Calculated properties

Within r²SCAN, Ca2CuGa3 (#8) is found to have a shortest Cu–Ga distance of 2.51 Å, a shortest Ga–Ga distance of 2.60 Å and a shortest Ca–Ga distance of 3.02 Å.
La8ZnGa2 (#12) was studied in r²SCAN, where its shortest La–Zn distance equals 3.12 Å and its shortest La–Ga distance equals 3.14 Å.
SmRhIn2 (Cmcm) was studied in r²SCAN, where its shortest Rh–In distance equals 2.76 Å and its shortest Sm–Rh distance equals 2.86 Å.
Sr2Zn4Ge3Si (#115) was studied in r²SCAN, where its shortest Zn–Ge distance equals 2.50 Å, its shortest Zn–Si distance equals 2.57 Å and its shortest Sr–Ge distance equals 3.30 Å.
NaPtTeO6 (#163) was studied in r²SCAN, where its shortest Te–O distance equals 1.95 Å, its shortest Pt–O distance equals 1.98 Å and its shortest Na–O distance equals 2.40 Å.
Ir4PtAl5 (#123) was studied in r²SCAN, where its shortest Ir–Al distance equals 2.58 Å and its shortest Pt–Al distance equals 2.69 Å.
Within r²SCAN, Cu3Co3Se8 (#166) is found to have a shortest Co–Se distance of 2.37 Å and a shortest Cu–Se distance of 2.37 Å.
Within r²SCAN, Li2Ba2US5 (#12) is found to have a shortest Li–S distance of 2.34 Å, a shortest U–S distance of 2.65 Å and a shortest Ba–S distance of 3.11 Å.
Within r²SCAN, Ca2Pd4GaAs3 (#115) is found to have a shortest Pd–As distance of 2.45 Å, a shortest Pd–Ga distance of 2.54 Å and a shortest Ca–As distance of 3.20 Å.
Within r²SCAN, MgIn(BO3)2 (R-3) is found to have a shortest B–O distance of 1.37 Å, a shortest Mg–O distance of 2.10 Å and a shortest In–O distance of 2.17 Å.
Within r²SCAN, Mn3Zn10 (#42) is found to have a shortest Mn–Zn distance of 2.55 Å, a shortest Zn–Zn distance of 2.55 Å and a shortest Mn–Mn distance of 2.64 Å.
Na2TlYBr6 (#146) was studied in r2SCAN+rVV10, where its shortest Y–Br distance equals 2.80 Å, its shortest Na–Br distance equals 2.88 Å and its shortest Tl–Br distance equals 3.18 Å.
Within r2SCAN+rVV10, SrBr2·6H2O (#150) is found to have a shortest O–H distance of 0.97 Å, a shortest H–Br distance of 2.37 Å and a shortest Sr–O distance of 2.55 Å.
Within r²SCAN, CaCrO4·H2O (#61) is found to have a shortest O–H distance of 0.98 Å, a shortest Cr–O distance of 1.62 Å and a shortest Ca–O distance of 2.35 Å.
YMg5 (#191) was studied in r²SCAN, where its shortest Mg–Mg distance equals 2.98 Å and its shortest Y–Mg distance equals 3.44 Å.
Ti4PdAu (#123) was studied in r²SCAN, where its shortest Ti–Pd distance equals 2.73 Å, its shortest Ti–Ti distance equals 2.80 Å and its shortest Ti–Au distance equals 2.83 Å.